When K2PuHfS4 (space group P2/m) is calculated with r2SCAN meta-GGA, the electrons per atom (filled shells, K 3p) is 6.0, the band centre from the Fermi level (filled shells, K 3p) is -15.54 eV, the electrons per atom (filled shells, Pu 6d) is 2.0, the electrons per atom (filled shells, Pu 5f) is 5.5, the band centre from the Fermi level (filled shells, Pu 5f) is -0.87 eV and the electrons per atom (filled shells, Hf 5d) is 2.6.

When Pb5Cu(SeO3)4Cl4 (space group C2/c) is calculated with r2SCAN+U, the nearest neighbours (Se–O) is 1.68 Å, the nearest neighbours (Cu–O) is 2.00 Å, the nearest neighbours (Pb–O) is 2.46 Å, the nearest neighbours (Cu–Cl) is 2.67 Å and the nearest neighbours (Pb–Cl) is 2.94 Å.